Calculations on monoclinic AlLuCl6 [C2, No. 5] with HSE06+D3 yield a calculated band gap E_g of 6.2 eV.
With r²SCAN, we obtain for LaNb2Ru3 [P4/mmm] (+2.4% biaxial strain in the (100) plane, other dimensions held) a calculated band gap E_g of 0.0 eV.
Calculations on monoclinic Sc4TeSe5 [C2, No. 5] with HSE yield a calculated band gap E_g of 1.7 eV.
Calculations on orthorhombic ZnCaSi [Cmcm, No. 63] with HSEsol yield a calculated band gap E_g of 0.0 eV.
With OFR2, we obtain for orthorhombic TiHfGe2O8 [Cmmm, No. 65] a calculated band gap E_g of 1.5 eV.
Calculations on orthorhombic potassium metaniobate (+0.8% biaxial strain in the (010) plane) with GGA-PBEsol yield a calculated band gap E_g of 2.0 eV.
Calculations on β-trigermanium tetranitride [P63/m, No. 176] with CAM-B3LYP yield a calculated band gap E_g of 7.0 eV.
Calculations on triclinic C2BrNO [P-1, No. 2] (at 4.5 GPa) with HSE06+D3 yield a calculated band gap E_g of 3.7 eV.